Simulation summary

Calculations on a Zn atom (with a share of the trapped electrons; neighbours O at 1.99, 2.02 and 2.15 Å; nearest metal Ga at 2.44 Å; 2.67 Å from the defect) at an O vacancy holding one H (charge -1; as H on metal; the missing O was bonded to 2 In and 1 Zn; nearest metals In at 2.0 Å, In at 2.1 Å, Zn at 2.7 Å, Zn at 3.5 Å and In at 3.6 Å) in amorphous InGaZnO4 of low density (5.53 g/cm³) with HSE06 ΔSCF on r²SCAN geometries (remark: not checked against measurements; a learned potential made the glass; it may ionize in a larger cell; metals trap two of the electrons, and in HSE06 such forms are almost never as stable as charge +1; without the cell's charged background, about 0.2 eV higher per unit of positive charge) yield a Zn 2p binding energy relative to the average for zinc in the defect-free film of -0.08 eV.